DFT results

Crystal  Space group  Theory  Mean atomic volume [Å³ per atom]
CaMgF₄  P4/mmm  vdW-DF-cx  12.0
MgZn2O3  Cmc21  GGA-PBE  12.3